Simulation summary

BaPb3SeS3 (space group I4/mmm) by SevenNet-0 (machine-learned potential) => highest zone-centre vibration of the computed cell 199.4 cm⁻¹
Ba3PbO4 (space group Amm2) by SevenNet-l3i5+D3(BJ) (machine-learned potential) => highest zone-centre vibration of the computed cell 370.0 cm⁻¹
Ba1 F10 La2 Sr1 (space group I4/mmm) by SevenNet-l3i5 (machine-learned potential) => highest zone-centre vibration of the computed cell 437.5 cm⁻¹
C7NH3Se (space group P1) by rVV10 => highest zone-centre vibration of the computed cell 3120 cm⁻¹
As1 Ba3 O2 P1 Se6 (space group P3m1) by DFT-PBEsol => highest zone-centre vibration of the computed cell 1025 cm⁻¹
Al2 Ga2 Rh3 Ru1 Ta4 (space group Imm2) by SevenNet-l3i5 (machine-learned potential) => highest zone-centre vibration of the computed cell 330.6 cm⁻¹, energy of mixing from Ta2Rh2GaAl and Ta2Ru2GaAl in the P-6m2 structure 1.925 meV/atom
Ca2 Co1 Cu2 O5 (space group Cmmm) by MACE-MPA-0 (machine-learned potential) => highest zone-centre vibration of the computed cell 538.1 cm⁻¹
Ge1 O7 Sc2 Si1 (space group Imma) by rigid-ion Morse (force field) => highest zone-centre vibration of the computed cell 966.9 cm⁻¹